With r2SCAN meta-GGA, we obtain for a Ga atom (bonded to 5 O at 1.85 to 2.03 Å) (the lower in coupling of 2 such) in amorphous InGaZnO4 (cooled at 270 K/ps) (defect-free, quenched sample 3) (remark: such values missed their lab check; a learned potential made the glass) a nuclear quadrupole coupling constant C_Q of ⁷¹Ga of -18.2 MHz and a quadrupole asymmetry parameter η of 0.19.